First-principles data

crystal; space group; system; method; remark; result; experiment
In2S3; Cc, monoclinic; uniaxial strain ε = -1.5% along [010]; DFT-HSE06; -; computed band gap 2.7 eV; unstrained In2S3 (β, I41/amd): band gap = 2.1 eV (indirect)
CuFeBr2I2; P1, triclinic; biaxial ε_∥ = +1%, (001) plane; HSE03; doubtful; m_e* 7.27 m0; -
Rb2LiNiF6; Fm-3m; spins alternating (001) planes; DFT-PBEsol; -; volume per atom 13 A^3/atom; -
BaMg2La; Fm-3m, cubic; same cell size and shape as CaMg2La; DFT-HSE06; -; computed band gap 0.0 eV; -
Si5Se6; C2/m, monoclinic; -; MACE-MPA-0 (machine-learned potential); -; ΔH_f 0.0 eV per atom; -
Sn5Pb4Si3; P3m1, trigonal; biaxial ε_∥ = -1.5%, (11-20) plane; PET-OMat-S (machine-learned potential); -; volume per atom 34 A^3/atom; -
Ti6Fe7; R-3m, rhombohedral; -; DFT-r2SCAN; doubtful: it includes the strain energy of another functional's geometry; ΔH_f -0.1 eV per atom; -
LiNbCoAl; F-43m, cubic; uniaxial strain ε = -2.4% along [110]; DFT-HSE06; -; "onset energy of strong light absorption (abs. coeff. 10/μm) 1.767 eV; reflectance at 589 nm 55.44 %; real part of the complex refractive index at 589 nm 6.414; k (589 nm) 1.617; real part of the complex refractive index at 193 nm 1.668; k (193 nm) 2.107"; -
Ca2ZnO3; Immm; -; DFT-HSE06; -; Debye temperature from elastic constants 468.1 K; -
C13H17F2N5O2Pt; P-1, triclinic; -; BEEF-vdW; doubtful; m_h* (harmonic average over directions) 1.036 m0; -
AsSb5; Cm, monoclinic; -; r2SCAN+D3(BJ); -; volume per atom 32 A^3/atom; -
W4Mo3; I4/mmm, tetragonal; uniaxial strain ε = -1% along [110]; PET-MAD-S 1.6 (machine-learned potential); -; "strain energy E_s 1.435 meV/atom; axial stress under uniaxial loading (tensile positive) -2.835 GPa"; -
SnZrVS6; P3m1, trigonal; -; rev-vdW-DF2; -; ΔH_f -1.0 eV per atom; -
AgCdSbS4; I-4, tetragonal; same cell size and shape as AgCdPS4; DFT-r2SCAN; -; computed E_g^dir 1.500 eV; -
Ga4AlAs5; I-4, tetragonal; -; DFT-PBEsol; -; m_e* 0.04 m0; -
TaGe2; I4/mmm, tetragonal; -; HISS; -; "near-Fermi-level density of states (DOS, window half-width ≈ 0.2 eV) 0.208 states/eV per atom; average v_F 10.40 10⁵ m/s; polycrystalline shear modulus in the Voigt-Reuss-Hill approximation 152.5 GPa; Hill-averaged Young's modulus 355.1 GPa; energy relative to the P6222 phase 67.60 meV/atom; isotropic Poisson ratio (VRH) 0.164"; -
AgGaSeSO8; C2/m, monoclinic; C2/m-type order, 100% pairs of dissimilar atoms; DFT-PBEsol; -; ΔH_f -1.1 eV per atom; -
FeTi2Si2; C2/m; -; AM05; -; near-Fermi-level density of states (DOS, window half-width ≈ 0.2 eV) 0.566 states/eV per atom; -
Cd3Zn3SSe5; P3m1, trigonal; -; mTASK; -; m_h* (harmonic average over directions) 0.516 m0; -
Cr6NiPt; Pm-3, cubic; -; DFT-r2SCAN; doubtful: a missing or small moment may come from starting with too little spin, or none; ΔH_f 0.2 eV per atom; -
CaCu2Al; R-3m; -; MACE-MPA-0 (machine-learned potential); -; "polycrystalline shear modulus in the Voigt-Reuss-Hill approximation 30.87 GPa; Hill-averaged Young's modulus 76.44 GPa; C11 139.9 GPa; C12 47.65 GPa; C13 11.45 GPa; C33 63.83 GPa"; -
Pt2NiAg3; C2/m, monoclinic; -; DFT (LDA); doubtful: it includes the strain energy of another functional's geometry; ΔH_f 0.1 eV per atom; -
ZrSSe; P63mc, hexagonal; -; r2SCAN+rVV10; -; "C13 8.92 GPa; C33 35.20 GPa; C44 6.92 GPa; isotropic Poisson ratio (VRH) 0.249"; -
Hf2Mn3Ru; R-3m, rhombohedral; -; GAM; doubtful: it includes the strain energy of another functional's geometry; ΔH_f -0.1 eV per atom; -